First-principles data

aluminum tantalum carbide (Al$_{2}$Ta$_{3}$C$_{5}$) (C2/m) was studied in PET-MAD-S 1.6 (machine-learned potential) (remark: without LO-TO splitting), where its top zone-centre optical mode equals 771 1/cm.